Computed values

[DFT-r2SCAN] Mo2RhPt in Pmmm: ΔH_f = -0.25 eV per atom
[rVV10] VZrS3Te in P3m1, No. 156, at the lattice parameters of HfZrS3Te (remark: without LO-TO splitting): highest phonon wavenumber at q = 0 (without LO–TO splitting) = 309 1/cm
[DFT-HSE06] InAlAsSb in Pmm2, No. 25, 0.5 GPa: calculated bandgap energy = 0.85 eV
[rVV10] Mo2TiTe6 in R-3, No. 148: mean atomic volume = 27.0 Å3/atom
[PBEsol+D3(BJ)] BeCd3S4 in P-43m, No. 215: static dielectric constant ε_0 = 9.2
[DFT-r2SCAN] RbTaSI3Cl in P1: static dielectric constant ε_0 = 7.3
[DFT-HSE06] BaAg2SiSe4 in I-42m, No. 121: calculated bandgap energy = 1.25 eV [experiment: band gap 1.83 eV (tetragonal)]
[DFT-HSE06] VRu2Zn in P4/mmm, No. 123, 8 GPa (remark: without LO-TO splitting): highest phonon wavenumber at q = 0 (without LO–TO splitting) = 311 1/cm
[PET-OMat-S (machine-learned potential)] Sc3Cu2Zn in P4/mmm, No. 123: Hill-averaged shear modulus G_H = 39.48 GPa, VRH Young's modulus = 101.6 GPa, c11 = 117.2 GPa, c12 = 61.61 GPa, c13 = 62.05 GPa, c33 = 109.5 GPa
[DFT-r2SCAN] LuTaO4 in Cmcm, No. 63, at the lattice parameters of LuVO4: calculated bandgap energy = 4.78 eV
[HSEsol+SOC] Hf4GaSi in I422: mean atomic volume = 18.8 Å3/atom
[DFT-r2SCAN] ZrScRh10 in C2/m, -2.25% uniaxial strain along [100]: mean atomic volume = 14.5 Å3/atom